{"formula": "CsRbSn2Br6", "sg": "R32", "xc": "DFT-PBEsol", "remark": "doubtful: the cell and its end members may not have kept one structure", "energy relative to the composition-weighted average of CsSnBr3 and RbSnBr3 in their R-3c forms [meV/atom]": 1.037}